Simulation summary

At the PET-OMat-S (machine-learned potential) level, hexagonal Zn4Pd2GaAl (P-6m2) shows a V/N of 15.9 Å^3/atom. At the hybrid DFT (HSE06) level, Al4NP2As (Pmm2) shows a V/N of 17.8 Å^3/atom. According to DFT (PBEsol), orthorhombic Ca2Pt2Al (Immm) has a V/N of 20.9 Å^3/atom. According to MACE-MPA-0 (machine-learned potential), rhombohedral InMoN2 (R-3m) has a V/N of 12.2 Å^3/atom.